HSE06 run on diamond cubic silicon in Fd-3m, carbon-carbon pair (C_Si–C_i), energetically preferred configuration in each charge state (remark: the spin is unsure) finished: Fermi level above EV at which the stable charge state changes between 0 and -1, for a hydrostatic volume change of -1.5% = 1.069 eV, Fermi level above EV at which the stable charge state changes between 0 and -1, for a hydrostatic volume change of +1.5% = 1.109 eV, defect level E(0/-1) − Ev in the most stable orientation, uniaxially stressed along [110] to -1% strain = 0.991 eV, defect level E(0/-1) − Ev in the most stable orientation, uniaxially stressed along [110] to +1% strain = 1.032 eV
HSE06 run on zinc blende indium(III) phosphide in F-43m, oxygen-vacancy pair (OP–VIn), energetically preferred configuration in each charge state finished: Fermi level above EV at which the stable charge state changes between -1 and -2, for a hydrostatic volume change of -1.5% = 0.644 eV, Fermi level above EV at which the stable charge state changes between -1 and -2, for a hydrostatic volume change of +1.5% = 0.713 eV, charge transition level ε(-1/-2) relative to the VBM at -2% biaxial strain in the (001) plane, most favorable defect orientation = 0.600 eV, charge transition level ε(-1/-2) relative to the VBM at +2% biaxial strain in the (001) plane, most favorable defect orientation = 0.623 eV, defect level E(-1/-2) − Ev in the most stable orientation, uniaxially stressed along [110] to -1% strain = 0.637 eV, defect level E(-1/-2) − Ev in the most stable orientation, uniaxially stressed along [110] to +1% strain = 0.664 eV
HSE06 run on w-aluminum nitride, zirconium-vacancy pair (ZrAl–VAl), energetically preferred configuration in each charge state (remark: not checked against measurements) finished: Fermi level above EV at which the stable charge state changes between 0 and -1, for a hydrostatic volume change of -1.5% = 1.976 eV, Fermi level above EV at which the stable charge state changes between 0 and -1, for a hydrostatic volume change of +1.5% = 1.980 eV, (0/-1) charge transition level above the VBM at -2% biaxial strain in the (001) plane = 2.222 eV, (0/-1) charge transition level above the VBM at +2% biaxial strain in the (001) plane = 1.744 eV, defect level E(0/-1) − Ev in the most stable orientation, uniaxially stressed along [100] to -1% strain = 2.016 eV, defect level E(0/-1) − Ev in the most stable orientation, uniaxially stressed along [100] to +1% strain = 1.932 eV
HSE06 run on α-Al2O3 in R-3c, As on O's site, in its lowest form at each charge (remark: the supercell may bias an open shell's anisotropy; not checked against measurements) finished: Fermi level above EV at which the stable charge state changes between 0 and -1, for a hydrostatic volume change of -1.5% = 4.737 eV, Fermi level above EV at which the stable charge state changes between 0 and -1, for a hydrostatic volume change of +1.5% = 4.589 eV, (0/-1) charge transition level above the VBM at -2% biaxial strain in the (001) plane = 4.760 eV, (0/-1) charge transition level above the VBM at +2% biaxial strain in the (001) plane = 4.374 eV, defect level E(0/-1) − Ev in the most stable orientation, uniaxially stressed along [100] to -1% strain = 4.672 eV, defect level E(0/-1) − Ev in the most stable orientation, uniaxially stressed along [100] to +1% strain = 4.624 eV
HSE06 run on tetragonal rutile stannic oxide, aluminum substituting for tin (AlSn), energetically preferred configuration in each charge state (remark: the supercell may bias an open shell's anisotropy; not checked against measurements) finished: Fermi level above EV at which the stable charge state changes between 0 and -1, for a hydrostatic volume change of -1.5% = 0.742 eV, Fermi level above EV at which the stable charge state changes between 0 and -1, for a hydrostatic volume change of +1.5% = 0.765 eV, (0/-1) charge transition level above the VBM at -2% biaxial strain in the (001) plane = 0.756 eV, (0/-1) charge transition level above the VBM at +2% biaxial strain in the (001) plane = 0.760 eV, defect level E(0/-1) − Ev in the most stable orientation, uniaxially stressed along [100] to -1% strain = 0.756 eV, defect level E(0/-1) − Ev in the most stable orientation, uniaxially stressed along [100] to +1% strain = 0.756 eV
HSE06 run on HfZrO4 in Pc, Al on Hf's site next to F on O's site, an ordered alloy, in its lowest form at each charge (remark: the supercell may bias an open shell's anisotropy; not checked against measurements) finished: Fermi level above EV at which the stable charge state changes between -1 and -2, for a hydrostatic volume change of -1.5% = 5.512 eV, Fermi level above EV at which the stable charge state changes between -1 and -2, for a hydrostatic volume change of +1.5% = 5.419 eV, (-1/-2) charge transition level above the VBM at +2% biaxial strain in the (001) plane = 5.475 eV, ε(-1/-2) − E_VBM under [100] uniaxial stress at -1% strain = 5.440 eV, ε(-1/-2) − E_VBM under [100] uniaxial stress at +1% strain = 5.486 eV
HSE06 run on m-hafnia, carbon-carbon pair (CO–CO), energetically preferred configuration in each charge state (remark: the supercell may bias an open shell's anisotropy; not checked against measurements) finished: Fermi level above EV at which the stable charge state changes between +2 and +1, for a hydrostatic volume change of -1.5% = 3.522 eV, (+2/+1) charge transition level above the VBM at -2% biaxial strain in the (001) plane = 3.559 eV, (+2/+1) charge transition level above the VBM at +2% biaxial strain in the (001) plane = 3.591 eV, ε(+2/+1) − E_VBM under [100] uniaxial stress at -1% strain = 3.575 eV, ε(+2/+1) − E_VBM under [100] uniaxial stress at +1% strain = 3.513 eV
HSE06 run on HfSiO4 in I41/amd, Sn on Hf's site, in its lowest form at each charge (remark: not checked against measurements) finished: Fermi level above EV at which the stable charge state changes between 0 and -2, for a hydrostatic volume change of -1.5% = 5.324 eV, Fermi level above EV at which the stable charge state changes between 0 and -2, for a hydrostatic volume change of +1.5% = 4.884 eV, (0/-2) charge transition level above the VBM at -2% biaxial strain in the (001) plane = 5.527 eV, (0/-2) charge transition level above the VBM at +2% biaxial strain in the (001) plane = 4.710 eV, defect level E(0/-2) − Ev in the most stable orientation, uniaxially stressed along [100] to -1% strain = 5.201 eV, defect level E(0/-2) − Ev in the most stable orientation, uniaxially stressed along [100] to +1% strain = 5.008 eV